Formula	Symmetry	Case	Theory	Remark	Result
WRu2Si	-	(110) film, about 8 Å thick (on the ordered crystal's own axes), with Fe for the outermost Ru	HISS	-	theoretical band-gap energy 0.00 eV
In5GaP4Sb2	Pm	Sn substituting for In (site 1 of 5), on 1 of 10 sublattice sites	HSE06	-	theoretical occupied-unoccupied gap 0.000 eV
LiScTl2F6	Fm-3m	neutral Sc-site vacancy, 40 atoms per supercell, pure elements as reference	HSE06	doubtful: it includes the strain energy of another functional's geometry	E_f 13.09 eV
AgBSe2	P-1	-	PET-MAD-S 1.6+D3(BJ) (machine-learned potential)	-	formation energy from the elements -0.07 eV per atom
Ba12Al2Zn	I4/m	-	HSE06	-	DOS near E_F (about ±0.4 eV) 0.899 states/eV per atom; mixing energy relative to Ba4Al and Ba4Zn in the I4/m structure -4.055 meV/atom
SrAgSi	P63/mmc	-	HSE06	-	DOS near E_F (about ±0.4 eV) 0.548 states/eV per atom
LaYAgAl	P4mm	-	SevenNet-0 (machine-learned potential)	-	lowest optical-branch frequency at the BZ center (negative for an imaginary mode) 57.78 cm^-1
CdHg3ZnS5	Cm	neutral antisite Hg on the S sublattice (site 1 of 5), 30 atoms per supercell	r2SCAN	-	theoretical largest energy gap near the Fermi level 0.405 eV; theoretical occupied-unoccupied gap 0.000 eV